Computed values

| Formula | Symmetry | Case | Method | Remark | Result |
|---|---|---|---|---|---|
| AlAsGa₂N₂ | No. 156 | S_As (next to 1 Al and 3 Ga), doped with 12.5% sulfur | mBEEF | - | density of states within about 0.4 eV of the Fermi level 0.098 states/eV per atom |
| NbS₄Te₄W₃ | No. 6 | Se_S (site 2 of 4), substitution level 1/8 | LDA | - | density of states within about 0.4 eV of the Fermi level 0.409 states/eV per atom |
| Mg₃Pd₄Zr | No. 123 | Pd_Mg⁰ (8-fold site), supercell size: 32 atoms | LDA | - | density of states within about 0.4 eV of the Fermi level 0.522 states/eV per atom |
| A15 CoV₃ | - | - | v2-sregTM | - | density of states within about 0.4 eV of the Fermi level 1.010 states/eV per atom |
| GaRh₂Sc₄ | No. 166 | Al_Ga, substitution level 1/4 | r²SCAN+SOC | - | density of states within about 0.4 eV of the Fermi level 0.562 states/eV per atom |
| La2Cd3Ga2 | C2/m | - | HSE12 | - | density of states within about 0.4 eV of the Fermi level 0.448 states/eV per atom |
| In₂MgZr₉ | No. 123 | Nᵢ⁰, supercell size: 24 atoms | HSE12s | - | density of states within about 0.4 eV of the Fermi level 0.738 states/eV per atom |
| NiAs-type STi | - | Se_S, substitution level 1/18 | PBEsol | - | density of states within about 0.4 eV of the Fermi level 0.563 states/eV per atom |
| CaNiSi₃ | No. 107 | V_Ni⁰, supercell size: 25 atoms | PBEsol | - | density of states within about 0.4 eV of the Fermi level 0.304 states/eV per atom |
| Hf5ZrC2N4 | P-3m1 | neutral Hf vacancy (site 1 of 3), 36-atom cell | PBEsol | - | density of states within about 0.4 eV of the Fermi level 0.194 states/eV per atom |
| Ta₂TiW₅ | No. 139 | V_Ti⁰, supercell size: 32 atoms | HISS | - | density of states within about 0.4 eV of the Fermi level 0.596 states/eV per atom |
| G-phase Al₁₂Mn | - | Cd_Al, substitution level 1/24 | LDA | - | density of states within about 0.4 eV of the Fermi level 0.322 states/eV per atom |
| NbTa₁₀ | No. 12 | - | r²SCAN+SOC | - | density of states within about 0.4 eV of the Fermi level 1.305 states/eV per atom |
| NpPd₂Si₂ | No. 139 | Zn_Si, substitution level 1/10 | PBEsol | not the ground state | density of states within about 0.4 eV of the Fermi level 1.664 states/eV per atom; spin polarisation near the Fermi level 60.79 %; net spin moment of the cell 19.27 μB; largest spin moment on one atom 3.446 μB |
| AlCrMn | No. 107 | Nb_Cr, substitution level 1/9 | r2SCAN | - | density of states within about 0.4 eV of the Fermi level 0.595 states/eV per atom |
| BaRuY₃ | No. 194 | V_Ba⁰, supercell size: 30 atoms | HSE06 | - | density of states within about 0.4 eV of the Fermi level 0.818 states/eV per atom |
| PdSe₂ | No. 205 | - | r²SCAN+rVV10 | - | density of states within about 0.4 eV of the Fermi level 0.587 states/eV per atom |
| AuMg₄Pd₂Rh | No. 166 | Au_Rh⁰, supercell size: 32 atoms | r²SCAN+SOC | - | density of states within about 0.4 eV of the Fermi level 0.348 states/eV per atom |
| CuMgSb | No. 62 | - | r2SCAN | - | density of states within about 0.4 eV of the Fermi level 0.112 states/eV per atom |
| Bi₃Zr₄ | No. 220 | V_Zr⁰, supercell size: 28 atoms | HSE06 | - | density of states within about 0.4 eV of the Fermi level 0.599 states/eV per atom |
| Cr2GaSe4 | Fd-3m | neutral Se interstitial, 28-atom cell | r2SCAN | - | density of states within about 0.4 eV of the Fermi level 0.300 states/eV per atom; spin polarisation near the Fermi level 34.90 %; net spin moment of the cell 25.45 μB; largest spin moment on one atom 3.377 μB |
| 4H(a)-Se₂Ta | - | As_Se (site 3 of 4), substitution level 1/24 | LDA | - | density of states within about 0.4 eV of the Fermi level 0.676 states/eV per atom |
| AgCu₂Ni₄ | No. 38 | - | PBEsol | - | density of states within about 0.4 eV of the Fermi level 1.125 states/eV per atom; spin polarisation near the Fermi level -47.13 %; largest spin moment on one atom 0.508 μB; energy of mixing from Ni4Cu3 and Ni4Ag3 in the I4/mmm structure 30.73 meV/atom |
| Al₁₂Nb₃Ta | No. 10 | V_Al⁰ (site 2 of 6), supercell size: 32 atoms | BEEF-vdW | - | density of states within about 0.4 eV of the Fermi level 0.372 states/eV per atom |